DFT results

| Crystal | Symmetry | Theory | Result |
|---|---|---|---|
| Ba3Ag2As4 | No. 12 | r2SCAN+rVV10 | ρλ product along the least favorable axis 719 ×10⁻¹⁶ Ω m² |
| Sr2La4Bi3N2 | No. 139 | r2SCAN+rVV10 | ρλ product along the least favorable axis 859 ×10⁻¹⁶ Ω m² |
| BaCa2LaRh | No. 123 | r²SCAN | ρλ product along the least favorable axis 29.6 ×10⁻¹⁶ Ω m²; transport spin polarisation -25 % |
| BaAg6Ga2 | P4/mmm | r²SCAN | ρλ product along the least favorable axis 17.1 ×10⁻¹⁶ Ω m² |
| PtCrO4 | I41md | r²SCAN | ρλ product along the least favorable axis 31.8 ×10⁻¹⁶ Ω m²; transport spin polarisation 100 % |
| Mg4RhAg2 | No. 166 | r²SCAN | ρλ product along the least favorable axis 15.1 ×10⁻¹⁶ Ω m² |
| NiAs-type FeN | - | r²SCAN | ρλ product along the least favorable axis 25.0 ×10⁻¹⁶ Ω m² |
| Co5Cu | Amm2 | r²SCAN | ρλ product along the least favorable axis 10.7 ×10⁻¹⁶ Ω m²; transport spin polarisation 77 % |
| Ba3Zn3Al | C2/m | r²SCAN | ρλ product along the least favorable axis 66.6 ×10⁻¹⁶ Ω m² |
| YMg2Pd4Sn | No. 166 | r²SCAN | ρλ product along the least favorable axis 25.9 ×10⁻¹⁶ Ω m² |
| Y2RhAuAl4 | No. 38 | r²SCAN | ρλ product along the least favorable axis 41.2 ×10⁻¹⁶ Ω m² |
| Sc5Ge2Se2 | No. 64 | r²SCAN | ρλ product along the least favorable axis 33.9 ×10⁻¹⁶ Ω m²; transport spin polarisation 12 % |
| BaGa2Al2 | No. 139 | r²SCAN | ρλ product along the least favorable axis 52.4 ×10⁻¹⁶ Ω m² |
| PdAu2Zn6 | No. 12 | r²SCAN | ρλ product along the least favorable axis 17.1 ×10⁻¹⁶ Ω m² |
| Sc2TiNi4Si4 | No. 71 | r²SCAN | ρλ product along the least favorable axis 27.3 ×10⁻¹⁶ Ω m² |
| La3Al2Ge4 | No. 12 | r²SCAN | ρλ product along the least favorable axis 32.8 ×10⁻¹⁶ Ω m² |